gaseous Co(iPr-amd)2 (name: bis(N,N'-diisopropylacetamidinato)cobalt) was studied in B2GP-PLYP-D3(BJ)//ωB97X-D3(BJ) (remark: not checked against measurements), where its ionization energy (adiabatic) equals 6.50 eV.
gaseous TeH(NEt2) (name: (diethylamido)hydridotellurium) was studied in B2GP-PLYP-D3(BJ)//ωB97X-D3(BJ) (remark: not checked against measurements; the ion is at best metastable), where its ionization energy (adiabatic) equals 7.23 eV.
Within ωB97M-V//ωB97X-D3(BJ), gaseous BMe(SiMe3) (name: methyl(trimethylsilyl)boron) (remark: not checked against measurements) is found to have an ionization energy (adiabatic) of 5.84 eV.
Within B2GP-PLYP-D3(BJ)//ωB97X-D3(BJ), gaseous Co(CO)2(NO)(SMe2) (name: dicarbonyl(dimethyl sulfide)(nitrosyl)cobalt) (remark: not checked against measurements) is found to have an ionization energy (adiabatic) of 6.83 eV, an EA_v of -0.19 eV, an adiabatic electron affinity (AEA) with the anion as a loose complex of fragments of 0.61 eV and a VDE (fragmented anion, loosely held together) of 2.03 eV.